Simulation summary

HSE predicts that Sr2PdAg (space group R3m) has a bulk elastic modulus of 23 GPa.

GGA-PBEsol predicts that Cu3Au2Sn (space group C2/m) has a bulk elastic modulus of 130 GPa.

PET-OMat-S (machine-learned potential) gives ZrSn₃S₇Se (space group R3m) a bulk elastic modulus of 34 GPa.

GGA-PBEsol gives TiIr2Al (space group I4/mmm) a bulk elastic modulus of 252 GPa.

PET-OMAD-S (machine-learned potential) gives Ta6C5 (space group C2/m) a bulk elastic modulus of 257 GPa.

SevenNet-0+D3(BJ) (machine-learned potential) gives ThCdNAs (space group R3̄m) a bulk elastic modulus of 93 GPa.

HSE gives SrLa₂Ga₃ (space group P4/mmm) a bulk elastic modulus of 46 GPa.

MACE-MPA-0 (machine-learned potential) gives Cs₂CuAuCl₆ (space group I4/mmm) a bulk elastic modulus of 14 GPa.

r²SCAN predicts that PbCd5Te5S (space group R3) has a bulk elastic modulus of 36 GPa.

GGA-PBEsol gives In₆As₅N (space group P31m) a bulk elastic modulus of 63 GPa.

GGA-PBEsol gives Nb₂RuNi (space group P4/mmm) a bulk elastic modulus of 231 GPa.

PET-OMat-S (machine-learned potential) predicts that RuRhCdSn (space group F-43m) has a bulk elastic modulus of 156 GPa.